DFT results

[r2SCAN] Ca6Ir2Y [C2/c, monoclinic]: partial charge on iridium from Bader analysis = -3.23 e